Within r2SCAN+rVV10, a vacuum-separated Hf0.5Zr0.5O2 (011) slab containing 4 cation planes and constructed from the non-centrosymmetric orthorhombic structure (space group Pca2_1) (polar axis c, Hf and Zr in alternate planes, with 1 × (F⁻ added on the positive face and O replaced by F on the negative face) per 37 Å² cell) (remark: not checked against measurements) is found to have a mean cation Bader charge in cation layer 1 (counted from the polarization's positive face) of 2.63 e, a mean cation Bader charge in cation layer 2 (counted from the polarization's positive face) of 2.64 e, a mean cation Bader charge in cation layer 3 (counted from the polarization's positive face) of 2.68 e and a mean cation Bader charge in cation layer 4 (counted from the polarization's positive face) of 2.61 e.